First-principles data

Q: What does rVV10 give for C6H6GaIO2 [P-1]?
A: The E$_{form}$ is -0.36 eV atom⁻¹.

Task: estimate the r²SCAN+D3(BJ) result for TiPt2Se3Te3 [P31m].
Answer: E$_{form}$ -0.57 eV atom⁻¹